Within harmonic transition-state theory on optB88-vdW//rev-vdW-DF2, *CH2C(O)CHC(CH2)O → *CH2CCHC(CH2)O + *O over Mo(111) (remark: the same calculation in rev-vdW-DF2 missed its lab check on barriers) is found to have a log10 of the forward rate constant in s⁻¹ (200 °C) of 5.5, a log10 of the forward rate constant in s⁻¹ (300 °C) of 6.9, a log10 of the forward rate constant in s⁻¹ (400 °C) of 7.8 and a log10 of the backward rate constant in s⁻¹ (300 °C, per site at unit coverages) of -1.3. Within RPBE//rev-vdW-DF2, the reaction Si3H8* → SiH3SiHSiH3* + H* on Ru/Si-terminated CsCl-type RuSi(110) precovered with 1.2 dmbd per nm² (1.7 nm² cell, dmbd: 2,3-dimethylbutadiene) (remark: an adsorbate has partly split; it may split as it lands; the surface itself rearranges) is found to have an activation barrier from the adsorbed reactant of 0.84 eV. Within B2GP-PLYP-D3(BJ)//ωB97X-D3(BJ), the gas-phase dissociative ionization e⁻ + Nb(NtBu)H3 → Nb(NtBu)H2 + H⁺ + 2 e⁻ (remark: not checked against measurements) is found to have a thermochemical threshold energy at 0 K of 16.61 eV. gaseous PtBr⁺ (triplet, cation of: platinum monobromide) was studied in r2SCAN-D4//ωB97X-D3(BJ) (remark: the singlet is spin-contaminated, so the true gap is probably about twice this), where its electronic energy of the singlet relative to the triplet equals 0.10 eV.